First-principles data

Compound & Case & Method & Remark & Result \\
\hline
the reaction CH3OH* → CH3* + OH* on Ru(0001) precovered with 1.9 chd per nm² & 1.59 nm² cell, chd: 1,3-cyclohexadiene & harmonic transition-state theory on optB88-vdW//rev-vdW-DF2 & the same calculation in rev-vdW-DF2 missed its lab check on clean surfaces' barriers; a structure isn't fully relaxed & 200 °C forward rate constant, log10(k/s⁻¹) 0.0; 300 °C forward rate constant, log10(k/s⁻¹) 2.6; 400 °C forward rate constant, log10(k/s⁻¹) 4.4; lg(k$_{rev}$/s⁻¹) at 300 °C, site-normalised, unit coverages -4.6; log10 of the probability of reaction per impinging gas molecule at 300 °C, provided the layer does not block it -7.4 \\
the reaction Rh(PF3)2* → Rh(PF3)* + PF3* on Si-terminated MnP-type RhSi(011) (axes b < a < c) precovered with 12.6 Si per nm² & 1.58 nm² cell & harmonic transition-state theory on rev-vdW-DF2 & this method missed its lab check on clean surfaces' barriers; the barrier may be too high, as the path starts above the reactants' lowest state; the search may have missed a lower arrangement of the layer & 200 °C forward rate constant, log10(k/s⁻¹) 6.6; 300 °C forward rate constant, log10(k/s⁻¹) 7.7; 400 °C forward rate constant, log10(k/s⁻¹) 8.5; lg(k$_{rev}$/s⁻¹) at 300 °C, site-normalised, unit coverages 6.6 \\
reaction AlCl* → Al* + Cl* on Al/Cu-terminated θ-CuAl2(101) & - & harmonic transition-state theory on r2SCAN+rVV10//rev-vdW-DF2 & the same calculation in rev-vdW-DF2 missed its lab check on barriers & 200 °C forward rate constant, log10(k/s⁻¹) 7.1; 300 °C forward rate constant, log10(k/s⁻¹) 8.0; 400 °C forward rate constant, log10(k/s⁻¹) 8.6; lg(k$_{rev}$/s⁻¹) at 300 °C, site-normalised, unit coverages 7.1; log10 γ at 300 °C, γ = reaction probability per gas-surface collision 0.0 \\
the reaction Al(N(CH3)2)3* → Al(N(CH3)2)2* + N(CH3)2* on Al-terminated RuAl(100) precovered with 22.3 Ru per nm² & 1.61 nm² cell & harmonic transition-state theory on r2SCAN+rVV10//rev-vdW-DF2 & the same calculation in rev-vdW-DF2 missed its lab check on clean surfaces' barriers; the program warned about an electronic state; the search may have missed a lower arrangement of the layer; may be too fast, as any rise to the separated fragments isn't counted & 200 °C forward rate constant, log10(k/s⁻¹) 5.5; 300 °C forward rate constant, log10(k/s⁻¹) 6.8; 400 °C forward rate constant, log10(k/s⁻¹) 7.7; log10 γ at 300 °C, γ = reaction probability per gas-surface collision 0.0 \\
reaction Al(C2H5)(EtCp)* → Al(EtCp)* + C2H5* on Al-terminated Ni2Al3(10-11) & - & harmonic transition-state theory on RPBE//rev-vdW-DF2 & an adsorbate's ring lies on the surface, and has nearly left its metal; the barrier may be too low, as DFT didn't follow the whole path; the barrier may be far too high, as the path may not begin at the reactant's lowest pose & 200 °C forward rate constant, log10(k/s⁻¹) 7.9; 300 °C forward rate constant, log10(k/s⁻¹) 8.9; 400 °C forward rate constant, log10(k/s⁻¹) 9.5 \\
dissociation of adsorbed AlHI$_2$ into AlHI* and I* on Al-terminated ZrAl$_3$(110) (D0₂₃ structure) & - & harmonic transition-state theory on optB88-vdW//rev-vdW-DF2 & the same calculation in rev-vdW-DF2 missed its lab check on barriers & 200 °C forward rate constant, log10(k/s⁻¹) 10.7; 300 °C forward rate constant, log10(k/s⁻¹) 11.0; 400 °C forward rate constant, log10(k/s⁻¹) 11.2; lg(k$_{rev}$/s⁻¹) at 300 °C, site-normalised, unit coverages 11.8; log10 γ at 300 °C, γ = reaction probability per gas-surface collision 0.0 \\
reaction RhCp(CO)2* → Rh(CO)2* + (Cp)* on Rh(100) & - & harmonic transition-state theory on RPBE//rev-vdW-DF2 & an adsorbate's ring lies on the surface, and has nearly left its metal & 200 °C forward rate constant, log10(k/s⁻¹) 12.6; 300 °C forward rate constant, log10(k/s⁻¹) 12.7; 400 °C forward rate constant, log10(k/s⁻¹) 12.8 \\
decomposition of SiCl$_3$CH$_3$* into SiCl$_2$CH$_3$* and Cl* over Ni/Si-terminated NiSi(010) (lattice constants ordered b < a < c) & - & harmonic transition-state theory on rev-vdW-DF2 & this method missed its lab check on barriers & 200 °C forward rate constant, log10(k/s⁻¹) 4.0; 300 °C forward rate constant, log10(k/s⁻¹) 5.4; 400 °C forward rate constant, log10(k/s⁻¹) 6.4; lg(k$_{rev}$/s⁻¹) at 300 °C, site-normalised, unit coverages -3.9; log10 γ at 300 °C, γ = reaction probability per gas-surface collision -7.3 \\